Simulation summary

Within DFT (r2SCAN), the neutral O vacancy (next to 1 Mn, 3 Na and 2 Sn) in Na2MnSnO4 [#10] (32-atom supercell, elemental reference states) is found to have an E_f of 5.1 eV.
Within PET-OMat-S (machine-learned potential), the neutral As vacancy in Nb4NiAs [#124] (24-atom supercell, elemental reference states) is found to have an E_f of 1.6 eV.
Within r2SCAN+SOC, the neutral Zn vacancy in Zr2ZnN [#194] (32-atom supercell, elemental reference states) (remark: doubtful: it includes the strain energy of another functional's geometry) is found to have an E_f of 2.2 eV.
The neutral Al vacancy in Y6Al2N [#225] (36-atom supercell, elemental reference states) was studied in MS-PBEl (remark: doubtful: it includes the strain energy of another functional's geometry), where its E_f equals 3.2 eV.
Neutral N at an interstitial site in ZrTiSi [#129] (24-atom supercell, elemental reference states) was studied in vdW-DF-cx (remark: doubtful: it includes the strain energy of another functional's geometry), where its E_f equals -3.2 eV.
Neutral Pt on the Sc site in Mg2Sc2Pt3 [#166] (49-atom supercell, elemental reference states) was studied in r2SCAN+SOC (remark: doubtful: it includes the strain energy of another functional's geometry), where its E_f equals 2.0 eV.
Neutral C at an interstitial site in Mo2Cr3Fe [#166] (24-atom supercell, elemental reference states) was studied in DFT (PBEsol), where its E_f equals 0.8 eV.
The neutral Sb vacancy (site 3 of 5) in Al6AsSb5 [#8] (48-atom supercell, elemental reference states) was studied in OFR2 (remark: doubtful: it includes the strain energy of another functional's geometry), where its E_f equals 3.7 eV.